Simulation summary

Ti2TaPb (P4/mmm)
functional: DFT-LDA
density of states N(E) averaged over approximately EF ± 0.2 eV: 0.693 states/eV per atom
average Fermi velocity: 3.597 10⁵ m/s

ordered Sr0.5Ca0.5W0.5Mo0.5O4 (I-4)
functional: HSE06 hybrid DFT
remark: without LO-TO splitting
maximum zone-center phonon frequency (no LO-TO splitting): 948 cm^-1

CaY2Pt3 (P4/mmm)
functional: MS-B86bl
density of states N(E) averaged over approximately EF ± 0.4 eV: 0.461 states/eV per atom

Co5Ti (Amm2)
functional: DFT-LDA
magnetic moment per atom: 0.8 Bohr magnetons per atom